First-principles data

Q: What does r2SCAN+rVV10 on rescaled PBEsol geometries give for atomic fluorine adsorbed on the (100) surface of copper in #225 (stepped (9 -1 1) surface without reconstruction, 11.4 Å terraces, step edges parallel to [011], one F for every 7.6 Å of step, at the terrace center and 4-fold coordinated by terrace Cu) (remark: not checked against measurements)?
A: The relative energy ΔE with respect to the most favorable terrace site is 0.00 eV.